Calculations on the aqueous oxidation of the Si-H bond of Si(NH2)3-H (a cluster model of hydrogen-rich nitride or polysilazane) by peracetic acid (1 M etchant, +3 explicit H2O, multi-step oxidation) with ωB97M-V/SMD//B3LYP-D4 (remark: this method missed its lab check; the vibrations don't confirm a saddle) yield an electronic energy change from the separated reactants to the first transition state (forming the Si-O bond) of -34.7 kJ/mol.

Calculations on wet-chemical Ge-Si bond oxidation in native-oxide-capped SiGe (cluster model Ge(OSiH$_{3}$)$_{3}$-SiH$_{3}$) by aqueous HO$_{2}$⁻ (1 M etchant, +3 explicit H2O, multi-step oxidation) with ωB97M-V/SMD//B3LYP-D4 (remark: this method missed its lab check; the vibrations don't confirm a saddle) yield an electronic energy change from the separated reactants to the first transition state (forming the Ge-O bond) of -33.4 kJ/mol.

Calculations on the aqueous cleavage of the Si-N bond of Si(SiH3)(NH2)2-NHSiH3 (a cluster model of silicon-rich nitride) by H3PO4 (3 further explicit waters, etchant at 1 mol/L, associative path) with ωB97M-V/SMD//B3LYP-D4 (remark: this method missed its lab check; no saddle was found, so a constrained structure stands in for it) yield an electronic energy change from the isolated reactants to the first TS (silicon–oxygen bond formation and hydrogen transfer) of -45.8 kJ/mol and an electronic energy of the fourth saddle point (Si–N dissociation step) relative to the separated-reactant asymptote of -95.8 kJ/mol.

With ωB97M-V/SMD//B3LYP-D4, we obtain for the Si-O bond-breaking step in the acid hydrolysis of borosilicate glass by aqueous H$_{3}$O⁺ (cluster model SiF$_{3}$-OB(OH)$_{2}$) (microsolvated by 3 extra waters, 1 mol/L etchant, associative route) (remark: this method missed its lab check; no saddle was found, so a constrained structure stands in for it; probably too high, as the hydronium must stay beside the bond) an electronic energy change from the separated reactants to the first transition state (forming the Si-O bond) of -18.6 kJ/mol.

With ωB97M-V/SMD//B3LYP-D4, we obtain for Si–Br bond rupture in liquid water by H2O attack on SiH$_{2}$(SiH$_{3}$)–Br (a model cluster for halogen-etched Si) (extra explicit H2O: 3, medium: pure water, mechanism: associative) (remark: this method missed its lab check; no saddle was found, so a constrained structure stands in for it) an electronic energy change from the separated reactants to the first transition state (forming the Si-O bond) of -17.1 kJ/mol.

Calculations on the wet chemical oxidation of the Ga-As bond in GaAs (cluster model GaCl$_{2}$(H$_{2}$O)-AsH$_{2}$) by aqueous H$_{2}$O$_{2}$ (1 M etchant, +3 explicit H2O, multi-step oxidation) with ωB97M-V/SMD//B3LYP-D4 (remark: this method missed its lab check; probably too high, as this functional overestimates saddles with a long O-O bond; includes the metal's uptake of water; the metal may hold too few waters) yield an electronic energy of the first transition state relative to the separated reactants (As-O forms, O-O breaks and 3 H transfers) of 52.3 kJ/mol.

With ωB97M-V/SMD//B3LYP-D4, we obtain for the aqueous cleavage of the Si-F bond of Si(SiH3)3-F (a cluster model of silicon after a halogen's etch) by water (helped by HF) (3 further explicit waters, etchant at 1 mol/L, associative path) (remark: this method missed its lab check; no saddle was found, so a constrained structure stands in for it) an electronic energy change from the separated reactants to the first transition state (forming the Si-O bond) of 10.5 kJ/mol.

With ωB97M-V/SMD//B3LYP-D4, we obtain for the hydrolytic scission of the Si–Si bond of the silicon model cluster SiH$_{2}$(SiH$_{3}$)-SiH$_{3}$ in water with F⁻ assistance (1 M etchant, +3 explicit H2O, direct reaction, no adduct formed) (remark: this method missed its lab check; no saddle was found, so a constrained structure stands in for it) an electronic energy of the first transition state relative to the separated reactants (Si-O forms, Si-Si breaks and H transfer) of 63.2 kJ/mol.